First-principles data

compound, symmetry, functional, remark, formation energy [eV per atom]
tetragonal Al3PAs2, I-4m2, r²SCAN, -, -0.7
hexagonal Au2AgCu2In, P-6m2, optB88-vdW, doubtful: it includes the strain energy of another functional's geometry, 0.0